Calculated properties

compound  symmetry  theory  result
Ga3B4P7  I-4m2  PBEsol  mean atomic volume 14.9 A^3/atom
CsLi2SeCl  I4mm  HSE06+BSE  electron–hole binding energy of the lowest direct excitonic state 0.715 eV; n at 589 nm including e–h interaction 2.052
strontium cadmium oxide SrCd2O3  Immm  PBEsol  lowest zone-center optical phonon frequency (negative if imaginary) -134.0 cm^-1
yttrium lithium oxide YLiO2  P63/mmc  LDA  CBM effective mass 0.49 m_e